First-principles data

A surface Ti atom (bonded to 5 N, and to Si of the adsorbate; level with the adsorbate-free surface's top heavy atom) beside reacted SiMe2Cl2 (split into C2H6ClSi (on Ti) and Cl (on Ti)) on clean TiN(100) surface (coverage 0.86 per nm²) was studied in PBEsol ΔSCF on r2SCAN+rVV10 geometries (remark: its lab check passed, but had no case like this; other products may be lower), where its core-level Ti 2p3/2 binding-energy shift (relative to the substrate's own line) equals -0.05 eV.